DFT results

[DFT-r2SCAN] MnFeSn (Pnma), (111) surface: γ_surf = 1.0 J/m^2